Calculated properties

When Zn4SeS3 (space group R3m) is calculated with a calculation of effective masses (r2SCAN on HSE06's structure, without spin-orbit coupling), the energy separation between the CBM and the opposite-spin conduction band edge is 0.00 eV, the vertical energy gap from the conduction band edge to the next band up is 1.14 eV, the smallest separation ΔE_min to the next band for near-edge hole states is 0.00 eV, the mh* along the lightest direction is 0.62 m_e, the effective hole mass mh* along the direction of largest mass is 32.11 m_e and the magnitude of the exchange splitting of the valence band edge is 0.00 eV.
When BiAgCs2F6 (space group No. 225) is calculated with r²SCAN, the energy separation between the CBM and the opposite-spin conduction band edge is 0.00 eV, the vertical energy gap from the conduction band edge to the next band up is 1.55 eV, the smallest separation ΔE_min to the next band for near-edge hole states is 0.47 eV, the mh* along the lightest direction is 0.95 m_e, the effective hole mass mh* along the direction of largest mass is 0.95 m_e and the magnitude of the exchange splitting of the valence band edge is 0.00 eV.
When Al2ZnGeN4 (space group No. 31) is calculated with a calculation of effective masses (r2SCAN on HSE06's structure, without spin-orbit coupling), the energy separation between the CBM and the opposite-spin conduction band edge is 0.00 eV, the vertical energy gap from the conduction band edge to the next band up is 2.22 eV, the smallest separation ΔE_min to the next band for near-edge hole states is 0.01 eV, the mh* along the lightest direction is 0.82 m_e, the effective hole mass mh* along the direction of largest mass is 7.17 m_e and the magnitude of the exchange splitting of the valence band edge is 0.00 eV.
We ran a calculation of effective masses (r2SCAN on HSE06's structure, without spin-orbit coupling) on Al4CdO7 (space group No. 15) and found that its energy separation between the CBM and the opposite-spin conduction band edge is 0.00 eV, its vertical energy gap from the conduction band edge to the next band up is 2.54 eV, its smallest separation ΔE_min to the next band for near-edge hole states is 0.30 eV, its mh* along the lightest direction is 0.74 m_e, its magnitude of the exchange splitting of the valence band edge is 0.00 eV and its splitting between the top two valence bands at the VBM is 0.43 eV.
We ran a calculation of effective masses (r2SCAN on HSE06's structure, without spin-orbit coupling) on La2S3 (space group No. 62) and found that its energy separation between the CBM and the opposite-spin conduction band edge is 0.00 eV, its vertical energy gap from the conduction band edge to the next band up is 0.69 eV, its smallest separation ΔE_min to the next band for near-edge hole states is 0.00 eV, its mh* along the lightest direction is 0.92 m_e, its effective hole mass mh* along the direction of largest mass is 1.75 m_e and its magnitude of the exchange splitting of the valence band edge is 0.00 eV.
We ran a calculation of effective masses (r2SCAN on HSE06's structure, without spin-orbit coupling) on ScNaP2S6 (space group No. 163) and found that its energy separation between the CBM and the opposite-spin conduction band edge is 0.00 eV, its vertical energy gap from the conduction band edge to the next band up is 0.04 eV, its smallest separation ΔE_min to the next band for near-edge hole states is 0.00 eV, its mh* along the lightest direction is 1.46 m_e, its effective hole mass mh* along the direction of largest mass is 25.57 m_e and its magnitude of the exchange splitting of the valence band edge is 0.00 eV.
We ran r²SCAN on Tl3LiO2 (space group No. 12) and found that its energy separation between the CBM and the opposite-spin conduction band edge is 0.00 eV, its vertical energy gap from the conduction band edge to the next band up is 1.02 eV, its smallest separation ΔE_min to the next band for near-edge hole states is 0.22 eV, its mh* along the lightest direction is 0.81 m_e, its effective hole mass mh* along the direction of largest mass is 2.39 m_e and its magnitude of the exchange splitting of the valence band edge is 0.00 eV.
When HgMg2S3 (space group No. 36) is calculated with a calculation of effective masses (r2SCAN on HSE06's structure, without spin-orbit coupling), the energy separation between the CBM and the opposite-spin conduction band edge is 0.00 eV, the vertical energy gap from the conduction band edge to the next band up is 1.09 eV, the smallest separation ΔE_min to the next band for near-edge hole states is 0.00 eV, the mh* along the lightest direction is 1.66 m_e, the effective hole mass mh* along the direction of largest mass is 2.31 m_e and the magnitude of the exchange splitting of the valence band edge is 0.00 eV.
We ran a calculation of effective masses (r2SCAN on HSE06's structure, without spin-orbit coupling) on grossite (Al4CaO7) and found that its energy separation between the CBM and the opposite-spin conduction band edge is 0.00 eV, its vertical energy gap from the conduction band edge to the next band up is 2.48 eV, its smallest separation ΔE_min to the next band for near-edge hole states is 0.47 eV, its mh* along the lightest direction is 0.72 m_e, its magnitude of the exchange splitting of the valence band edge is 0.00 eV and its splitting between the top two valence bands at the VBM is 0.54 eV.
When TaGaO3 (space group No. 12) is calculated with a calculation of effective masses (r2SCAN on HSE06's structure, without spin-orbit coupling), the energy separation between the CBM and the opposite-spin conduction band edge is 0.00 eV, the vertical energy gap from the conduction band edge to the next band up is 0.37 eV, the smallest separation ΔE_min to the next band for near-edge hole states is 0.59 eV, the mh* along the lightest direction is 0.93 m_e, the effective hole mass mh* along the direction of largest mass is 37.38 m_e and the magnitude of the exchange splitting of the valence band edge is 0.00 eV.
We ran r²SCAN on AlSe (space group R-3m) and found that its energy separation between the CBM and the opposite-spin conduction band edge is 0.00 eV, its vertical energy gap from the conduction band edge to the next band up is 1.33 eV, its smallest separation ΔE_min to the next band for near-edge hole states is 1.42 eV, its mh* along the lightest direction is 0.19 m_e, its effective hole mass mh* along the direction of largest mass is 2.64 m_e and its magnitude of the exchange splitting of the valence band edge is 0.00 eV.
When CuAg3S2 (space group No. 88) is calculated with a calculation of effective masses (r2SCAN on HSE06's structure, without spin-orbit coupling), the energy separation between the CBM and the opposite-spin conduction band edge is 0.00 eV, the vertical energy gap from the conduction band edge to the next band up is 0.26 eV, the smallest separation ΔE_min to the next band for near-edge hole states is 0.00 eV, the mh* along the lightest direction is 1.39 m_e, the effective hole mass mh* along the direction of largest mass is 1.62 m_e and the magnitude of the exchange splitting of the valence band edge is 0.00 eV.